First-principles data

According to r2SCAN meta-GGA, CuBSeS (space group Pna21, #33) has a density of 4.96 g/cm³, an energy above competing phases of 33 meV/atom and a cohesive energy of 4.20 eV/atom.